crystal  symmetry  system  method  result
MnTa9Nb2S6  Pma2  -  r2SCAN+rVV10  max. atomic moment 3.40 μB; volume magnetization μ<sub>0M</sub> 0.13 T; absolute value of the spin polarization at E<sub>F</sub> 30 %; energetic preference for ferromagnetism over the lowest-lying alternative ordering 12 meV per magnetic atom
CrFe3NiAl5  P4mm  double counting: fixed, bands: r2scan, kelvin: 600  r2SCAN+DMFT at 600 K with a fixed double counting, paramagnetic  computed paramagnetic-phase band gap from dynamical mean-field theory 0.0 eV; maximum single-axis long-lived local moment of the paramagnetic phase from DMFT 2.98 μB; largest DMFT instantaneous on-site magnetic moment (z component) 3.33 μB
N<sub>4</sub>SiZn<sub>4</sub>  I-4  -  r²SCAN  magnetic moment per atom 0.0 μB per atom
As<sub>2</sub>SeSn<sub>4</sub>  Cmcm  -  r2SCAN+rVV10  V/N 27 Å^3/atom